Computed values

Crystal & Case & Theory & Remark & Isotropic ⁶⁷Zn hyperfine coupling a [MHz] & Axial ⁶⁷Zn hyperfine coupling b (A∥ = a + 2b) [MHz] \\
\hline
ZnO & $\mathrm{Co_{Zn}}$ defect, charge +1, spin 2, about Cs symmetry, nucleus: Zn with 4 O at 1.96 to 2.02 Å, 3.24 Å from the atom with the most spin & DD-PBE0 on HSE06 geometries & the isotropic part lacks core polarization & 0.27 & 0.28 \\